We ran PBE+D3 on a (110) slab of Li-Ag-Cd compound LiAg2Cd (space group Fm-3m, no. 225) (9.4 Å thick) (remark: doubtful) and found that its DOS within ~0.2 eV of EF is 0.407 states/eV per atom.